Compound & Symmetry & System & Theory & Remark & Result \\
\hline
bixbyite In2O3 & Ia-3 & Mo on In's site, charge +1, spin 1, on the In site with 6 O at a mean 2.19 Å, about C2 symmetry, nucleus: O with 1 Mo at 2.01 Å and 3 In at 2.24 to 2.30 Å, 2.01 Å from the atom with the most spin, mean of 2 alike & PBEsol on HSE06 geometries & - & Fermi contact hyperfine coupling a$_{iso}$ of ¹⁷O -2.73 MHz; electron–nuclear dipolar coupling constant T for ¹⁷O (A∥ = A$_{iso}$ + 2T) -2.41 MHz; spin density integrated over the atom's Voronoi cell 0.042 electrons \\
reaction Sc(Me-amd)Cp2* → Sc(Me-amd)(Cp)* + (Cp)* on Al/Sc-terminated Al3Sc(111) precovered with 15.3 Al per nm² & - & 2.03 nm² cell, Me-amd: N,N'-dimethylacetamidinate & harmonic transition-state theory on RPBE//rev-vdW-DF2 & the surface itself rearranges; the layer rearranges into a higher form than its reference, and a lower one may exist; the path may rise further; only an estimate, as no saddle converged; may be too fast, as any rise to the separated fragments isn't counted & reactive sticking coefficient at 300 °C (log10) -23.1 \\
Ni(iPr-amd)2* → Ni(CH$_{3}$CH(CH$_{2}$)NC(CH$_{3}$)NCH(CH$_{3}$)CH$_{3}$)(iPr-amd)* + H* on Al/Ni-terminated NiAl(110) in the presence of 1.8 preadsorbed CH$_{3}$CH(CH$_{2}$)CH$_{3}$ per nm² & - & 1.64 nm² cell, iPr-amd: N,N'-diisopropylacetamidinate & optB88-vdW//rev-vdW-DF2 & the same calculation in rev-vdW-DF2 missed its lab check on clean surfaces' barriers; the clean surface was searched harder than the layer; it binds differently on the clean surface & E$_{TS}$(covered) − E$_{TS}$(clean), both relative to the gas phase 0.15 eV \\
reaction HI* → H* + I* on Rh(111) precovered with 1.9 (Cp) per nm² & - & cell cross-section 1.57 nm^2 & harmonic transition-state theory on RPBE//rev-vdW-DF2 & the saddle is mainly another motion than the bond's breaking; the reactant is unbound in this method, so this means little & log10 k$_{fwd}$ (s⁻¹) at 200 °C 12.1; log10 k$_{fwd}$ (s⁻¹) at 300 °C 12.2; log10 k$_{fwd}$ (s⁻¹) at 400 °C 12.3 \\